{"formula": "amorphous silicon barium boron lanthanum oxide (Ba/(Si+Ba+B+La) = 0.3, B/(Si+Ba+B+La) = 0.18, La/(Si+Ba+B+La) = 0.07)", "xc": "r2SCAN+rVV10", "remark": "a learned potential made the glass", "mean Born charge of B [e]": 2.09, "mean Born charge of Ba [e]": 2.63, "mean Born charge of La [e]": 3.88, "mean Born charge of O [e]": -1.81, "mean Born charge of Si [e]": 3.14}